DFT (PBE) predicts that Cd3SSe2 (Cmc2_1, orthorhombic) has a direction-averaged hole mass mh (harmonic mean) of 0.222 m0. DFT (PBE) gives a free-standing 2D crystal of Sb2SeTe2 (remark: doubtful) an electron affinity (EA) of 4.2 eV. DFT (PBEsol) gives Mo2TiSi6(001) (C222, orthorhombic) (thickness t = 19.4 Å) a mean nearest-neighbour distance of 2.507 angstrom, a film thickness (nucleus to nucleus) of 17.38 angstrom and a minimum interatomic distance of 2.434 angstrom. DFT-LDA predicts that a free-standing 2D crystal of CrBr3 (R-3, rhombohedral) (1 ML) has a direction-averaged hole mass mh (harmonic mean) of 3.556 m0 and a maximum local spin moment of 2.772 Bohr magnetons.